DFT results

Experiment gives undoped Ga2Se3 (β, Cc) a band gap of 1.98 eV (300 K, indirect, optical absorption). Calculations on a neutral Se vacancy (site 3 of 3) in Ga2Se3 (gallium selenide) [C2/m] (30-atom cell) with r2SCAN+D4 yield a calculated largest gap near EF of 1.600 eV and a calculated energy gap between occupied and unoccupied states of 1.600 eV.
With LDA, we obtain for the (010) face of Ag1 Hg1 I1 S1 [P2_12_12_1] (3.8 Å film) (remark: doubtful: it includes the strain energy of another functional's geometry) a surface energy of 0.2 J/m^2.
Calculations on a neutral O vacancy (next to 1 Bi, 1 Ir and 1 Sc) in Sc2IrBiO8 (scandium iridium bismuth oxide) [Cmmm] (24-atom cell, from the pure elements) with PBEsol (remark: not the ground state) yield a formation energy of 2.7 eV.
Calculations on Sc5Sn2Sb (scandium tin antimonide) [I4/mcm] with v2-sregTM (remark: doubtful: the average over energy may be far from the value at the Fermi level itself, and can even change the other way) yield a density of states N(E) averaged over approximately EF ± 0.4 eV of 1.131 states/eV per atom.
With r2SCAN, we obtain for the (100) face of Zr4RhGe (zirconium rhodium germanide) [I422] (6.5 Å film) a calculated band-gap energy of 0.0 eV.
Calculations on intermetallic BaCa6 [R-3] with PBEsol yield an E_form of 0.0 eV per atom.
With mBJ, we obtain for Bi1 S5 Sb1 Sn2 [Cm] (remark: doubtful: the gap is so narrow that the bands may be inverted) a directionally averaged hole effective mass (harmonic mean) of 0.286 m0.
With r2SCAN, we obtain for a Pt substitutional on Zn (6-fold site) in ordered inverse spinel Zn2TiO4 (1 in 8) a unit-cell edge length a of 5.967 Å, a unit-cell parameter c of 8.629 Å, a mean dopant–neighbour distance over the 6 closest atoms of 2.268 Å and a ΔV/V (per-atom volumes) of 1.863 %.
With LDA, we obtain for the (110) face of intermetallic CrAl [Imma] (3.7 Å film) (remark: doubtful: it includes the strain energy of another functional's geometry) a surface energy of 2.7 J/m^2.
Calculations on the (100) face of intermetallic Pd6CuAl2 [Fmmm] (4.0 Å film) with BLYP (remark: doubtful) yield a density of states N(E) averaged over approximately EF ± 0.2 eV of 0.506 states/eV per atom.
With HSE06, we obtain for intermetallic Mg3Zr2 [R-3m] a c33 of 124.1 GPa, a c44 of 18.85 GPa and a ν_VRH of 0.302.
With r2SCAN, we obtain for a neutral Pt antisite on the Pd site (next to 2 Fe, 5 Pd and 5 Pt) in intermetallic Fe2Pt5Pd5 [C2/m] (36-atom cell) a mean outward displacement of first-shell atoms from the defect site of 0.000 Å and a maximum displacement of a host atom from its unrelaxed position of 0.011 Å.
Calculations on Al substituting for Sn in SnZrNb2S8 [P3m1] (1 in 4) with PET-MAD-S 1.6 (machine-learned potential) (remark: doubtful: it includes the strain energy of another functional's geometry) yield a substitution energy E_sub of -1.2 eV.
In experiments on undoped Cu2ZnSiSe4 (wurtz-stannite, Pmn21), the band gap is 2.2 eV (indirect, E parallel to c, extrapolated to 0 K). Calculations on Ag substituting for Cu in Cu2ZnSiSe4 [Pmn21] (1 in 8) with GW (G0W0@HSE06) yield a calculated largest gap near EF of 1.634 eV and a calculated energy gap between occupied and unoccupied states of 1.634 eV.
With HSE06, we obtain for an Ag substitutional on Zr in Zr4Co7Ge6 (zirconium cobalt germanide) [Im-3m] (1 in 8) a substitution energy E_sub of 2.7 eV.
Calculations on the (100) face of Ti2NiP (titanium nickel phosphide) [P2_1/m] (9.1 Å film) with r2SCAN+rVV10 (remark: doubtful: it includes the strain energy of another functional's geometry) yield a surface energy of 2.7 J/m^2.